First-principles data

Task: estimate the ωB97M-V//r²SCAN+rVV10 result for CH2 adsorbed on hydroxylated anatase TiO2(001), with 4.7 terminal OH per nm² (coverage 0.78 per nm², reacted: CH3 (with H from the surface, on O)) (remark: not checked against measurements; the real surface's reconstruction is left out; other products may be lower).
Answer: adsorption energy of the reacted state relative to the gas-phase molecule (negative if exothermic) -3.72 eV

Q: What does r²SCAN + defect scattering theory give for an interstitial Cl atom (Cl_{i}) in Ni2 Si1 [Pnma] (remark: not checked against measurements)?
A: The orientationally averaged specific residual resistivity (dilute limit) is 34.2 μΩ cm per at.%, the residual resistivity increase per at.% of defects along [100], dilute limit is 33.1 μΩ cm per at.%, the b-axis residual resistivity per atomic percent in the dilute limit is 32.0 μΩ cm per at.% and the residual resistivity increase per at.% of defects along [001], dilute limit is 37.6 μΩ cm per at.%.

Task: estimate the transition-state theory on ωB97M-V//r²SCAN+rVV10 result for trimethylamine adsorbed on a-Al2O3 slab with 7.2 surface OH per nm² (cell footprint 1.11 nm²) (remark: not checked against measurements; one patch of a glass that a learned potential made; the slab has a lower form).
Answer: Ea(molecular desorption, 250 °C) in the Arrhenius rate law 1.34 eV, log10(k_des/s⁻¹) for molecular desorption at 150 °C 1.4, log10(k_des/s⁻¹) for molecular desorption at 250 °C 4.5, log10(k_des/s⁻¹) for molecular desorption at 350 °C 6.6 and log10(k_des/s⁻¹) for molecular desorption at 450 °C 8.0

Q: What does LDA on rescaled PBEsol geometries give for the close-packed steps (A and B in turn) on the (0001) surface of Ru [P6_3/mmc] (unreconstructed monatomic steps, vicinal (01-16) surface, terrace width 7.0 Å, averaged over the two alternating steps) (remark: the same calculation in r2SCAN+rVV10 missed its lab check)?
A: The E_step per period along the step is 649 meV and the ledge energy per unit length is 242.6 meV/Å.

Q: What does r²SCAN+rVV10 give for Lu- and Nb-codoped o-HfO2 (Pca2₁), Lu at 6.25% and Nb at 6.25% of the cation sublattice (zero stress, one Hf28Lu2Nb2O64 SQS supercell, coherent switching, oxygen moving across the cation planes, Pbcm pathway)?
A: The average anion displacement relative to the cations is 0.690 Å and the path-averaged Z* per anion is -2.03 e.

Q: What does B2GP-PLYP-D3(BJ)//ωB97X-D3(BJ) give for the gas-phase dissociation SnFCl2 → SnFCl + Cl (remark: not checked against measurements)?
A: The bond cleavage energy at 0 K is 1.61 eV.

Task: estimate the r²SCAN+rVV10 result for O-deficient orthorhombic Pca2_1 Hf0.25Zr0.75O2 with uncompensated vacancies on 4.69% of the O sites (zero stress, one Zr24Hf8O61 SQS supercell, coherent switching, oxygen moving across the cation planes, Pbcm pathway).
Answer: V‡ per cation site 32.29 Å3 and computed bandgap energy (at the transition state) 1.89 eV

Q: What does r²SCAN+rVV10 give for tetragonal-phase (P4mm) KNbO3(001) with SrO-terminated SrMoO3(001) top and bottom contacts shorted together (17 cation layers, NbO2-terminated, cubic perovskite SrMoO3 strained to match the film, abrupt interfaces, single domain) (remark: not checked against measurements; sensitive to the k-mesh; carriers spilled into the film in r2SCAN+rVV10, so barriers and fields reflect a pinned band edge, not the interface; rough, as the potential in the film isn't linear)?
A: The out-of-plane internal field E_int in the film (positive if parallel to the polarization) is 0.0 MV/cm.

Q: What does HSE06 on r²SCAN geometries give for an O atom (bonded to 1 In, 1 Ga and 1 Zn at 1.92 to 2.10 Å) in amorphous InGaZnO4 cooled from the melt at 3 K/ps (non-defective cell, melt-quench realization 3) (remark: such values missed their lab check; a learned potential made the glass; the sign means little, as η is near 1)?
A: The ¹⁷O QCC (C_Q) is 3.56 MHz.

Task: estimate the DFT-HSE06 result for a single N-for-O substitution in an amorphous oxide with cation composition In:Ga:Zn = 2:2:1 (oxygen site, original nearest neighbors: Ga 1.86 Å, In 2.09 Å, In 2.23 Å) (remark: a learned potential made the glass; not checked against measurements, and a related check on crystals missed; a single hole may be bound too weakly; one site in one model).
Answer: (0/-) charge transition level below the CBM 0.76 eV and acceptor ionization energy (0/-) 1.97 eV

Q: What does ωB97M-V//ωB97X-D3(BJ) give for the gas-phase dissociative electron attachment e⁻ + CuH(acac) → CuH + acac⁻ (acac: acetylacetonato) (remark: not checked against measurements)?
A: The 0 K thermochemical limit for the reaction is -0.20 eV.

Q: What does HSE06 on r²SCAN geometries give for the nearest metal to an H on metal at an O vacancy holding one H (charge -1; with two electrons trapped on metals) in amorphous mixed oxide of indium, gallium and zinc in the atomic proportions 1:2:1 (remark: such values missed their lab check; a learned potential made the glass; some sites may ionize in a larger cell; some sites aren't minima in HSE06; some sites include a lasting rearrangement of the glass; most sites are probably less stable than at charge +1)?
A: The mean abs(C_Q) of ⁷¹Ga for 8 sites with Ga as that atom is 23.0 MHz, the minimum absolute ⁷¹Ga quadrupolar coupling constant C_Q among 8 sites where that atom is Ga is 9.8 MHz, the maximum absolute ⁷¹Ga quadrupolar coupling constant C_Q among 8 sites where that atom is Ga is 35.1 MHz and the 1σ scatter in the magnitude of C_Q(⁷¹Ga) over 8 sites occupied by Ga is 7.9 MHz.

Q: What does harmonic transition-state theory on rev-vdW-DF2 give for the surface reaction SiBrCl(a) → SiCl(a) + Br(a) on the Si termination of hexagonal MoSi2(10-11) (remark: this method missed its lab check on barriers; the surface itself rearranges)?
A: The log10 of the forward rate constant in s⁻¹ at 200 °C is 9.1, the log10 of the forward rate constant in s⁻¹ at 300 °C is 9.8, the log10 of the forward rate constant in s⁻¹ at 400 °C is 10.2 and the log10 kb (s⁻¹ per site, unit coverages) at 300 °C is 5.1.

Q: What does optB88-vdW//r²SCAN+rVV10 give for the reaction O-H* + Ru(tmm)(CO)3 → O-Ru(CO)3(tmm·H)* (Ru(tmm)(CO)3 = tricarbonyl(trimethylenemethane)ruthenium) at a full inhibitor layer of (dimethylamino)trimethylsilane (bound by SiMe3(NMe2) + H* → SiC3H9* + C2H7N; 2.5 per nm²) on amorphous HfO2 with 6.7 OH per nm² (1.19 nm² cell) (remark: not checked against measurements; from a constrained structure, not a true saddle; one patch of a glass that a learned potential made)?
A: The saddle-point energy relative to the isolated reactants is 1.32 eV, the activation barrier from the adsorbed state is 2.21 eV and the inhibitor-induced shift in transition-state energy (inhibited minus uninhibited surface, each at its best site) is 1.06 eV.

Task: estimate the PBEsol + transition-state theory with r²SCAN vibrations result for Si1 Ti1 [Pnma] (Si-rich by 0.2 at.%) (remark: the same calculation in r2SCAN missed its lab check on diffusion in compounds; leaves out a mechanism that could be faster; a lower path may exist).
Answer: diffusion activation energy Q of Si along [010] for net transport, not tracer diffusion, at 300 °C 2.97 eV, log₁₀(Db / cm² s⁻¹) for net Si transport at 100 °C (non-tracer) -45.8, log₁₀(Db / cm² s⁻¹) for net Si transport at 300 °C (non-tracer) -31.8 and log₁₀(Db / cm² s⁻¹) for net Si transport at 400 °C (non-tracer) -28.0

Q: What does DFT-r2SCAN give for β-Ga2O3 (C2/m) with Cl on 5.56% of the O sites (3.2×10²¹ cm⁻³) (periodic array of neutral dopants, site beside 3 Ga (1 of them tetrahedral), at the undoped r2SCAN lattice, no spin-orbit coupling) (remark: the same calculation in HSE06 missed its lab check)?
A: The rigid-band blue shift of the absorption edge of the undoped host at the same electron density is 1.910 eV, the optical effective mass of the undoped host in the rigid-band approximation at the same electron concentration is 0.593 mₑ and the unscreened ħω_p (undoped host, rigid bands, same electron concentration) is 2.72 eV.